{"compound": "Ni(C2H5)Cl adsorbed on Al/Ni-terminated NiAl(110)", "method": "optB88-vdW//rev-vdW-DF2", "remark": "the same calculation in rev-vdW-DF2 missed its lab check", "formation energy (reference phases: Ni(s), CH₄(g), HCl(g), H₂(g)) [eV]": 0.42}
{"compound": "alpha-Al2O3", "space_group": "R-3c", "system": "N on O's site next to interstitial Cu, in its lowest form at each charge", "method": "HSE06", "remark": "the supercell may bias an open shell's anisotropy; not checked against measurements", "minimum eigenvalue of the elastic dipole tensor P(q = +1), electron chemical potential at the VBM (positive for a defect that expands the host) [eV]": 9.3, "elastic dipole P_mid (intermediate eigenvalue, positive for outward expansion of the crystal), charge +1, EF = VBM [eV]": 13.6, "largest principal value of the elastic dipole tensor in charge state +1 with the Fermi level at the VBM (positive for lattice expansion) [eV]": 33.2}
{"compound": "amorphous In-Ga-Zn-O (In:Ga:Zn = 5:1:3)", "system": "O atom (bonded to 1 In, 1 Ga and 2 Zn at 1.88 to 2.48 Å), defect-free, melt-quenched sample 4", "method": "HSE06 on r2SCAN geometries", "remark": "such values missed their lab check; a learned potential made the glass", "¹⁷O quadrupolar coupling constant C_Q [MHz]": -1.56}
{"compound": "Ti(CH₂)Cl₃ on the γ-TiAl(110) surface terminated by Al", "method": "rev-vdW-DF2", "nearest-neighbor distance from adsorbate Ti to surface Ti [Å]": 2.70, "d_min(Ti–Al), adsorbate Ti to surface Al [Å]": 2.77, "d_min(C–Al), adsorbate C to surface Al [Å]": 1.99, "d_min(C–Ti), adsorbate C to surface Ti [Å]": 2.63, "d_min(Cl–Al), adsorbate Cl to surface Al [Å]": 2.30, "length of the Ti–C bond in the adsorbed state [Å]": 2.38}
{"compound": "O vacancy near where SiO₂ meets the (112̄0) face of 4H-SiC", "system": "0.0 Å into the amorphous SiO2 from interface 1, total charge 0, reaction: Si-Si + H2O → Si-OH + H-Si", "method": "HISS", "remark": "one path at one site in one model; an end point may not be fully relaxed; may include a change elsewhere in the stack; not checked against measurements", "reverse reaction barrier [eV]": 1.83}
{"compound": "oxygen vacancy with 2 incorporated fluorine atoms near the interface of amorphous SiO₂ on amorphous InGaZnO₄", "system": "within non-crystalline InGaZnO₄, 6.4 Å from interface no. 1", "method": "HISS", "remark": "one site in one model; a nearby site is lower; a lower state of another sort isn't counted; a lower structure may be missing; not checked against measurements", "energy released on binding 2 free F atoms, for EF = E_VBM of amorphous InGaZnO₄ [eV]": 3.33, "Eb relative to 2 free F atoms (positive if bound), EF at midgap of a-InGaZnO₄ [eV]": 6.88}
{"compound": "aqueous oxidation of the Si-Si bond of Si(OH)F-Si on an edge of a ten-atom cage cut from silicon and capped with H, as on a (100) face (a cluster model of silicon) by peracetic acid", "system": "stepwise oxidation mechanism, 3 additional explicit waters, etchant concentration 1 mol/L", "method": "r2SCAN-D4/SMD//B3LYP-D4", "remark": "this method missed its lab check; the change with temperature is unreliable", "log10 of the Eyring rate constant per bond (s⁻¹) at 80 °C and 1 M etchant": 5.5}
{"compound": "gaseous Mg(OiPr)2", "method": "PBE0-D3(BJ)", "interatomic distance between the central magnesium atom and the oxygen atom of the ligand [Å]": 1.760, "q_IAO of the central Mg [e]": 1.75, "QTAIM charge on the central Mg [e]": 1.77}
{"compound": "oxidation of the Ge–H bond in the germanium cluster model GeH₂(GeH₃)-H by HO₂⁻ in water", "system": "single-step oxidation in 1 M etchant, 3 extra water molecules treated explicitly", "method": "LC-ωPBE-D3(BJ)/SMD//B3LYP-D4", "remark": "this method missed its lab check; the change with temperature is unreliable; B3LYP-D4 and ωB97M-V disagree, so the saddle may be misplaced; ωB97M-V's barriers for Ge and SiGe are far above those from measured etch rates", "log10 of the Eyring rate constant per bond (s⁻¹) at 80 °C and 1 M etchant": -12.5}
{"compound": "C₃H₅O₃⁻ dissolved in water", "system": "singlet, protonated at alcohol O; ligand, in any protonation state: L-lactate", "method": "ωB97M-V/SMD//B3LYP-D4 with 12 explicit outer waters", "average summed intrinsic atomic orbital charge of the outer-sphere waters [e]": -0.35}
{"compound": "gas-phase CCl₃I fragmenting into CCl₂I and atomic chlorine", "method": "r2SCAN-D4//ωB97X-D3(BJ)", "remark": "not checked against measurements", "bond dissociation energy at 0 K [eV]": 2.67}
{"compound": "the gas-phase dissociative electron attachment e⁻ + InMe2 → InMe + CH3⁻", "method": "CCSD(T)//ωB97X-D3(BJ)", "remark": "not checked against measurements", "thermochemical threshold Eth(0 K) [eV]": 0.97}
{"compound": "gas-phase reaction Ru(EtCp)(dmpd) → Ru(cyclo[C(CH2)CHCHCHCH])(dmpd) + CH3", "system": "dmpd: 2,4-dimethylpentadienyl", "method": "optB88-vdW//PBE0-D3(BJ)", "remark": "not checked against measurements", "ΔHr(T = 298 K) [kJ/mol]": 310.7}
{"compound": "CH₂N_ads on molybdenum (111)", "method": "r2SCAN+rVV10//rev-vdW-DF2", "remark": "the same calculation in rev-vdW-DF2 missed its lab check", "reaction energy to form it from the gases CH₄, NH₃ and H₂ [eV]": 0.39}
{"compound": "(2×1)-reconstructed Si(100) carrying one H on every dimer atom", "system": "etch step H(g) → H (on the site's own Si), with the surface's Ge-Si parted (the first reaction of H• near the Si-Ge dimer bond of (*Ge)2(*GeH)SiH; Ge in place of three of the site's Si neighbours), 1.18 nm^2 surface supercell", "method": "r2SCAN+rVV10", "length of the newly formed Si-H bond in the product [Å]": 1.50}
{"compound": "gaseous Mo(C6H6)(CO)3", "system": "partial pressure 10 Pa in 100 Pa of N₂", "method": "unimolecular rate theory on PBE0-D3(BJ)", "remark": "the same calculation in ωB97M-V missed its lab check on main-group rates", "log10 of the upper limit to the total single-step unimolecular decomposition rate in s⁻¹ at 100 °C": -14.1, "log10 of the upper limit to the total single-step unimolecular decomposition rate in s⁻¹ at 200 °C": -7.2, "log10 of the upper limit to the total single-step unimolecular decomposition rate in s⁻¹ at 300 °C": -2.7, "log10 of the upper limit to the total single-step unimolecular decomposition rate in s⁻¹ at 400 °C": 0.4, "temperature giving an upper bound of 0.01 s⁻¹ on the total first-order rate constant for one-step unimolecular decomposition [°C]": 320}
{"compound": "otherwise H-covered 4H-SiC(0001)", "system": "reaction CH3Cl(g) → CH3* + Cl* (dissociative adsorption) at two neighbouring top atoms (bare Si and bare Si), 0.98 nm² cell", "method": "HSE06-D3(BJ)//r2SCAN+rVV10", "remark": "not checked against measurements; its electronic state is in doubt", "precursor-state adsorption energy before reaction (negative = bound) [eV]": -0.48, "reaction energy with the separated reactants as the zero of energy, to the product [eV]": -5.11}
{"compound": "bare (1̄11)-oriented monoclinic HfO₂ surface", "system": "ordered monolayer of the amine C4H11N (R-NH2 → RNH2*, R = butyl)", "method": "r2SCAN+rVV10 on rev-vdW-DF2 geometries", "remark": "not checked against measurements; a small difference, which magnifies errors", "reaction energy per additional molecule as coverage goes from 2.29 to 4.58 nm⁻² (negative if favourable) [eV]": -1.1}
{"compound": "C₂H₄ adsorbate on dimerized Si₀.₅Ge₀.₅(100), 2×1 reconstruction, every dimer atom carrying exactly one H", "system": "0.82 intact molecules per nm²", "method": "r2SCAN+rVV10", "remark": "not checked against measurements; one random arrangement of the alloy; at best metastable, as a reacted form is lower in r2SCAN+rVV10", "E_ads (negative for stable adsorption) [eV]": -0.17}
{"compound": "reaction Si2H6* + Br* → SiH3SiH2* + HBr* on Si-terminated C54-TiSi2(111) precovered with 8.8 Br per nm²", "system": "cell cross-section 1.36 nm^2", "method": "rev-vdW-DF2", "remark": "this method missed its lab check on clean surfaces' barriers; the surface itself rearranges; the layer has a lower arrangement that the search missed; the barrier may be too high, as the path starts above the reactants' lowest state; the layer rearranges into a lower form than its reference; the search may have missed a lower arrangement of the layer; may include a further rebuilding of the surface; the layer is metastable", "barrier height from the separately adsorbed reactants [eV]": 2.14}
{"compound": "isolated neutral H–Li atom pair", "system": "lowest state found, a positive value means Li is the positive end of the dipole", "method": "scalar-relativistic r2SCAN", "dipole moment at a separation of 1.2 Å [D]": 5.14}
{"compound": "ion-pair production in the gas phase (e + SnFBr₃ → SnBr₃⁺ + F⁻ + e)", "method": "r2SCAN-D4//ωB97X-D3(BJ)", "remark": "not checked against measurements", "thermochemical threshold Eth(0 K) [eV]": 9.51}
{"compound": "C(CCH₃)CCCHCH ring adsorbed on Ni/Si-terminated NiSi(111)", "method": "rev-vdW-DF2", "remark": "this method missed its lab check", "energy of formation from CH₄(g) and H₂(g) [eV]": 7.10}
{"compound": "a (110) superlattice of rock-salt MgO and BeO", "system": "7 and 1 cation planes in turn, stress-free", "method": "PBEsol", "remark": "not checked against measurements", "energy ΔE relative to a phase-separated mixture of 0.875 MgO (B1) and 0.125 BeO (B4) [meV per formula unit]": 126.2}